DFT results

* BeF4Mg (I-4): PBE calculated density 1.49 g/cm3, signed distance to the hull of all other phases (positive above) 53 meV per atom, cohesive energy E_c 4.98 eV/atom
* AsBr2H (P2_1): r²SCAN+D4 average volume per atom 25 Å³ per atom
* NdRb2ScSe4 (R3m): r²SCAN+rVV10 calculated density 4.70 g/cm3, signed distance to the hull of all other phases (positive above) 36 meV per atom
* Be2MnN5Sr2 (P-42_1m): the learned potential PET-OMATPES, at its own relaxed structure and not DFT's volume after relaxation with a machine learning potential 13.95 Å³ per atom, E_f (MLIP energies, MLIP-relaxed geometries) -0.656 eV/atom, energy relative to competing phases from a machine-learning potential at its own optimized geometries 306 meV per atom
* Cl3CrK (P2/m): r²SCAN+rVV10 net magnetic moment μ 0.0 Bohr magnetons per atom
* La2Se3 (P-3m1): HSE06 calculated min. direct gap 2.59 eV; vs experiment: La2Se3 (I-43d): band gap = 2.3 eV
* Ho3NdS6 (P2_1/m): r2SCAN (remark: 4f levels left out) calculated band gap 1.3 eV
* Au2PbSc2 (P4/mbm): r2SCAN average volume per atom 21 Å³ per atom
* scheelite-type KO4Re, gap: HSE06, wavelength: 589, thickness: 500: r²SCAN with independent particles and HSE06's gap, where absorption reaches 1 per μm photon energy at α = 1 × 10⁴ cm⁻¹ 5.83 eV
* NaClO4·H2O (C2/c): evGW0 from r²SCAN minimum direct band gap (evGW0) 10.43 eV
* CaCu3Ir4O12 (Im-3): r2SCAN (remark: the magnetic order is undecided) maximum atomic magnetic moment μ_max 0.42 Bohr magnetons, magnetisation μ_0M 0.05 T, absolute spin polarisation at the Fermi level 74 %, energy of the lowest non-ferromagnetic order relative to the ferromagnetic state -2 meV per magnetic atom
* O7Sr2V2 (C2/m): r2SCAN modulus of rigidity (G) 23 GPa, modulus of elasticity in tension 61 GPa